Simulation summary

DFT (PBEsol) gives monoclinic aluminium sulphide (C2/m) an energy relative to the I41md structure of -23.28 meV/atom.